DFT results

SrAg2TeS in Cmcm
functional: r²SCAN
energy of formation: -0.9 eV per atom

ordered Ni4PdAl0.5Ga2.5 in I4/mmm
functional: r²SCAN
energy of formation: -0.4 eV per atom

Mg2MnBr6 (magnesium manganese bromide) in P-31m
functional: LDA
remark: doubtful: it includes the strain energy of another functional's geometry
energy of formation: -1.5 eV per atom

ZrSn4S10 in C2/m, sheet, 1 layer
functional: HSE06+D3(BJ)
remark: doubtful: it includes the strain energy of another functional's geometry
energy of formation: -0.7 eV per atom

LaPtBN in P4/nmm
functional: r²SCAN+SOC
remark: doubtful: it includes the strain energy of another functional's geometry
energy of formation: -1.2 eV per atom

Pb4SnSSe4 in I4/m
functional: LDA
remark: doubtful: it includes the strain energy of another functional's geometry
energy of formation: -0.5 eV per atom

perovskite SrHfS3 in Pnma
functional: r²SCAN+D3(BJ)+SOC
energy of formation: -2.2 eV per atom

Mn4Co5Ni in P4/mmm
functional: HSE06
remark: doubtful: the cell isn't fully relaxed
energy of formation: -0.1 eV per atom

ordered Sn0.75Si0.25O2 in P2/m
functional: r²SCAN
energy of formation: -2.0 eV per atom

Hf-Pd-Al compound HfPd4Al3 in R-3m
functional: vdW-DF2
remark: doubtful: it includes the strain energy of another functional's geometry
energy of formation: -0.7 eV per atom

Y-Ni-Al compound YNiAl2 in Cmmm
functional: HSE06
remark: doubtful: it includes the strain energy of another functional's geometry
energy of formation: -0.6 eV per atom

CsSnTe2S in P-1
functional: LDA
remark: doubtful: it relaxed to a cell whose proportions differ from the given one's by over 8%
energy of formation: -0.6 eV per atom

KPbBi in P63mc
functional: r²SCAN
energy of formation: -0.4 eV per atom

CaAgGe2 (calcium silver germanide) in P2_1/m
functional: r²SCAN+SOC
remark: doubtful: it includes the strain energy of another functional's geometry
energy of formation: -0.4 eV per atom

Na2LaYTe2S2 in P2/m
functional: r²SCAN
energy of formation: -1.8 eV per atom

TaNb2Si2Ge4 in P1
functional: PET-OMAD-S (machine-learned potential)
energy of formation: -0.5 eV per atom

Nb2WMo6 in C2/m
functional: MACE-MPA-0 (machine-learned potential)
energy of formation: -0.1 eV per atom

Cs2AgAuCl6 in I4/mmm
functional: LDA
remark: doubtful: it includes the strain energy of another functional's geometry
energy of formation: -1.3 eV per atom

Pt-Ni-Al compound Pt3NiAl4 in P4/mmm
functional: optB88-vdW
energy of formation: -0.9 eV per atom

BeHgZnTe3 (beryllium mercury zinc telluride) in Imm2
functional: HSE06
energy of formation: -0.4 eV per atom

Y2Zr2N3 (yttrium zirconium nitride) in C2/m
functional: HSE06
remark: doubtful: it includes the strain energy of another functional's geometry
energy of formation: -1.6 eV per atom

K2CaSn2S4 (potassium calcium tin sulfide) in C2/m
functional: optPBE-vdW
remark: doubtful: it includes the strain energy of another functional's geometry
energy of formation: -1.2 eV per atom

V-Mo-Ru compound V3Mo2Ru in Cmmm
functional: PBEsol
energy of formation: -0.2 eV per atom

Zr3Ti4As4 in Immm
functional: r²SCAN
energy of formation: -1.0 eV per atom